Compound  Case  Functional  Remark  Al 2p3/2 BE (vs. E_vac of the adsorbate-free surface, one-point calibration to experiment) [eV]
amorphous Al2O3 surface with OH at an areal density of 7.2 nm⁻²  surface Al atom (bonded to 3 O, and to N of the adsorbate; 0.7 Å below the adsorbate-free surface's top heavy atom) beside intact adsorbed NH, adsorbate coverage of 0.90 per nm²  r²SCAN ΔSCF on r²SCAN+rVV10 geometries  one small patch, and a learned potential made the glass; the surface is metastable, as it has a lower form; its calibration, in a metal, may not carry over; at best metastable, as a reacted form is lower; a bond of the surface opens  79.24